ordered Hf0.5Ti0.5Pd2Al(11-20) (space group P-6m2), 10.6 Å film by r²SCAN => work function Φ 4.48 eV
RuNiBaGe2 (space group I-4m2) by r²SCAN-L => near-Fermi-level density of states (DOS, window half-width ≈ 0.4 eV) 0.380 states/eV per atom
RaLi2GeSe4 (space group I-42m) by GGA-PBEsol => hole effective mass (harmonic mean over directions) 0.748 mₑ, G_Hill 17.09 GPa, Hill-averaged Young's modulus 44.25 GPa, C11 61.88 GPa, C12 31.06 GPa
MnCrNb2(110) (space group Fm-3m), 10.8 Å film by r²SCAN+rVV10 => magnetic moment 0.52 Bohr magnetons per atom
ordered Mg0.5Zn0.5Te(110) (space group I-42d), 11.1 Å film by r²SCAN+rVV10 => calculated bandgap energy 2.50 eV
FeAgRb2F6 (space group Fm-3m), silver-site magnesium (Mg_Ag), 1 in 4 by mBEEF (remark: not the ground state; doubtful: it includes the strain energy of another functional's geometry) => ΔE_sub -4.65 eV
GaS2 (space group P-1), nanosheet, 2 layers by vdW-DF-cx => electron affinity 3.80 eV
MoVO5 (space group Cm), oxygen-site nitrogen (N_O) (next to 1 Mo), 1 in 20 by GGA-PBEsol => near-Fermi-level density of states (DOS, window half-width ≈ 0.4 eV) 0.220 states/eV per atom